RPBE on r2SCAN geometries run on orthorhombic TiSi2 [Cmcm], cadmium interstitial (Cd_i) (remark: not checked against measurements; it pushes an atom of Si off its site) finished: solution energy of Cd relative to bulk Cd = 5.47 eV
r2SCAN on HSE06 geometries run on 4H-SiC [P63mc], C on Si's site next to Cl on C's site, 4H polytype, charge +2, spin 1/2, on the hexagonal site of Si and the quasi-cubic site of C, about Cs symmetry, nucleus: Si with 4 C at 1.88 to 1.94 Å, 3.06 Å from the atom with the most spin, mean of 2 alike (remark: the isotropic part lacks core polarization) finished: isotropic HFCC of ²⁹Si = -32.6 MHz, ²⁹Si anisotropic HFCC A_aniso (A∥ = A_iso + 2A_aniso) = -1.96 MHz
PBE0-D3(BJ)//ωB97X-D3(BJ) run on gas-phase reaction MoO2Br2 + Si(NH2)(OSiH3)3 → MoO(OSi(OSiH3)3)(NH2)Br2, second reactant: a molecular model of an amino group on oxide; surface modeled: silicon oxynitride (remark: not checked against measurements; the new group bends back onto the metal, which a surface may not allow) finished: enthalpy change from reactants to products at 298 K = -50.3 kJ mol⁻¹
HISS run on monoclinic InGaZnO4 [P2/m], lithium-fluorine pair (Li_Zn–F_i), cation-ordered structure, total magnetic moment 2 μB for q = 0 and 1 μB for q = -1 (remark: the same atoms are lower as another defect; such values missed their lab check) finished: Franck–Condon shift dFC in charge state 0, from the geometry of charge state -1 = 1.32 eV, mean number of phonons emitted (Huang–Rhys factor) on relaxing in charge state 0 from the charge -1 geometry = 44, ħω_eff, charge state q = 0, along the 0/-1 configuration coordinate = 27 meV, Franck–Condon shift dFC in charge state -1, from the geometry of charge state 0 = 1.80 eV, mean number of phonons emitted (Huang–Rhys factor) on relaxing in charge state -1 from the charge 0 geometry = 53, ħω_eff, charge state q = -1, along the 0/-1 configuration coordinate = 31 meV